First-principles data

HfZrCN (No. 123) was studied in DFT-PBEsol, where its density of states within about 0.2 eV of the Fermi level equals 0.234 states/eV per atom and its mean Fermi velocity equals 8.526 10⁵ m/s.

A P atom occupying a Se lattice site (P_Se) (site 1 of 3) in SnPtSSe₃ (No. 156) (1 out of 12) was studied in PBE+D3(BJ), where its substitution energy equals 0.53 eV.

A (11-20) slab of CdHgSeTe (No. 156) (9.1-Å-thick slab) was studied in DFT-r2SCAN, where its mean distance to the nearest neighbour equals 2.661 Å, its distance between the film's outermost nuclei equals 7.487 Å and its shortest distance between two atoms equals 2.586 Å.

Within PBE+D3(BJ), a Si atom occupying an Al lattice site (Si_Al) in Al₂GaB₃N₃P₃ (No. 189) (1 out of 6) is found to have a substitution energy of -0.22 eV.